DFT results

1. CSnTi2 MAX phase in No. 194: DFT (PBEsol) (remark: not checked against measurements) Fermi surface area (both spin channels included) 23.2 Å⁻², vF (Fermi-surface average) 5.47 ×10⁵ m/s, density of states at the Fermi level 0.431 states/(eV atom)
2. C40 TaSi2 in P6222: hybrid DFT (HSE06) (remark: not checked against measurements) Fermi surface area (both spin channels included) 15.5 Å⁻², vF (Fermi-surface average) 6.20 ×10⁵ m/s, density of states at the Fermi level 0.261 states/(eV atom)
3. cubic AuGaLi2 in No. 216: r²SCAN+SOC (remark: not checked against measurements) Fermi surface area (both spin channels included) 33.4 Å⁻², vF (Fermi-surface average) 11.0 ×10⁵ m/s, density of states at the Fermi level 0.285 states/(eV atom)
4. tetragonal MgRu2Sc3 in No. 123: LAK (remark: not checked against measurements) Fermi surface area (both spin channels included) 24.0 Å⁻², vF (Fermi-surface average) 5.46 ×10⁵ m/s, density of states at the Fermi level 0.561 states/(eV atom)
5. tetragonal Cu2Si2Y in No. 139: DFT (PBEsol) (remark: not checked against measurements) Fermi surface area (both spin channels included) 19.8 Å⁻², vF (Fermi-surface average) 8.15 ×10⁵ m/s, density of states at the Fermi level 0.243 states/(eV atom)
6. L12 LaSn3 in Pm-3m: r²SCAN+SOC (remark: not checked against measurements; the lattice has imaginary phonons at 295 K in one or more functionals) Fermi surface area (both spin channels included) 29.8 Å⁻², vF (Fermi-surface average) 9.54 ×10⁵ m/s, density of states at the Fermi level 0.659 states/(eV atom)
7. hexagonal LuOs2 in No. 194: LAK (remark: not checked against measurements) Fermi surface area (both spin channels included) 28.3 Å⁻², vF (Fermi-surface average) 3.52 ×10⁵ m/s, density of states at the Fermi level 0.986 states/(eV atom)
8. C15 Al2Ca: LAK (remark: not checked against measurements) Fermi surface area (both spin channels included) 26.1 Å⁻², vF (Fermi-surface average) 8.85 ×10⁵ m/s, density of states at the Fermi level 0.399 states/(eV atom)
9. B2 AgMg in No. 221: TASK (remark: not checked against measurements) Fermi surface area (both spin channels included) 32.5 Å⁻², vF (Fermi-surface average) 14.9 ×10⁵ m/s, density of states at the Fermi level 0.251 states/(eV atom)
10. NiAs-type BiPt: RPBE (remark: not checked against measurements) Fermi surface area (both spin channels included) 30.1 Å⁻², vF (Fermi-surface average) 9.75 ×10⁵ m/s, density of states at the Fermi level 0.484 states/(eV atom)
11. Mo2CoB2 in Immm: RPBE (remark: not checked against measurements) Fermi surface area (both spin channels included) 27.6 Å⁻², vF (Fermi-surface average) 3.57 ×10⁵ m/s, density of states at the Fermi level 0.559 states/(eV atom)
12. RhTe in P63/mmc: DFT (r2SCAN) (remark: not checked against measurements) Fermi surface area (both spin channels included) 29.5 Å⁻², vF (Fermi-surface average) 6.93 ×10⁵ m/s, density of states at the Fermi level 0.587 states/(eV atom)
13. rock-salt CTi: RPBE (remark: not checked against measurements) Fermi surface area (both spin channels included) 13.0 Å⁻², vF (Fermi-surface average) 6.21 ×10⁵ m/s, density of states at the Fermi level 0.145 states/(eV atom)
14. monoclinic NbRh in No. 10: RPBE (remark: not checked against measurements; the lattice has imaginary phonons at 295 K in one or more functionals) Fermi surface area (both spin channels included) 38.8 Å⁻², vF (Fermi-surface average) 4.41 ×10⁵ m/s, density of states at the Fermi level 1.05 states/(eV atom)
15. tetragonal Pt8Ti in No. 139: RPBE (remark: not checked against measurements) Fermi surface area (both spin channels included) 39.6 Å⁻², vF (Fermi-surface average) 4.98 ×10⁵ m/s, density of states at the Fermi level 1.08 states/(eV atom)
16. hexagonal Pd5Sr in No. 191: TASK (remark: not checked against measurements) Fermi surface area (both spin channels included) 29.0 Å⁻², vF (Fermi-surface average) 4.82 ×10⁵ m/s, density of states at the Fermi level 0.830 states/(eV atom)